Computed values

1. Mg2C3 (space group Pnnm), Y substituting for Mg, 1 in 16: r2SCAN substitution energy 0.06 eV
2. SrNi<sub>2</sub>Ge (space group P6<sub>3</sub>/mmc), neutral Ni-on-Ge antisite defect (NiGe), 32-atom supercell, elemental reference states: r2SCAN E<sub>form</sub> 1.68 eV
3. La<sub>2</sub>Cu<sub>2</sub>GeSn (space group P-6m2): PET-MAD-S 1.6 (machine-learned potential) Hill shear modulus 35.86 GPa, Hill Young's modulus E<sub>H</sub> 91.34 GPa, C11 127.2 GPa, C12 50.76 GPa, C13 43.99 GPa, C33 86.33 GPa
4. La<sub>8</sub>Si<sub>7</sub>Ge (space group Cm): PBEsol average volume per atom 24.9 Å³/atom
5. K2NaIrH6 (space group Fm-3m): PBEsol formation energy per atom -0.40 eV/atom
6. TeSe2 (space group R-3m), sheet, 5 layers: PBEsol+D3(BJ) ionization potential 5.55 eV
7. Au3Cu (space group P63/mmc), (10-11) surface, 10.1 Å film: HSE06 electronic density of states near the Fermi level (within about 0.2 eV) 0.210 states/eV per atom
8. Pt3Al (space group I4/mcm), Co substituting for Al, 1 in 8: r2SCAN (remark: doubtful) net magnetic moment of the simulation cell (spin only) 3.409 Bohr magnetons
9. Cs<sub>2</sub>Ca<sub>2</sub>PAs (space group P4mm): r2SCAN cell length a 5.131 angstrom, unit-cell edge length c 8.205 angstrom
10. scheelite strontium tungstate, Pt-on-W substitution (PtW), x_Pt = 25%: LAK theoretical HOMO-LUMO gap 0.513 eV
11. HfNi<sub>4</sub>P<sub>2</sub> (space group P4<sub>2</sub>/mnm): HSE06 (remark: doubtful: it includes the strain energy of another functional's geometry) formation energy per atom -0.81 eV/atom
12. B20 PtAl, Co-on-Pt substitution (CoPt), 1 of 32 replaced: r2SCAN cell length a 4.871 angstrom, ⟨d⟩ from the doped site to its 7 NNs 2.549 angstrom, volumetric strain based on volume per atom -0.497 %
13. MoPtNi2 (space group Pnma), neutral Mo-on-Ni antisite (site 2 of 2), 32-atom cell: BEEF-vdW electronic density of states near the Fermi level (within about 0.4 eV) 0.818 states/eV per atom
14. TaTi2WMo2 (space group P4/mmm): optB88-vdW average volume per atom 16.2 Å³/atom
15. SrScIn, slab cut parallel to the (100) plane, thickness: approx. 7 Å, indexing: ordered cell, substitution: Mg for outermost In: HSE06 theoretical band gap E<sub>g</sub> 0.00 eV
16. Sc<sub>3</sub>Ru<sub>3</sub>Ge<sub>2</sub>Si (space group P-62m): r2SCAN electronic density of states near the Fermi level (within about 0.4 eV) 0.279 states/eV per atom